Ag$_2$F$_6$Sn (space group P$\bar{3}$1m) / r2SCAN+rVV10 / atomic volume: 15.0 Å3/atom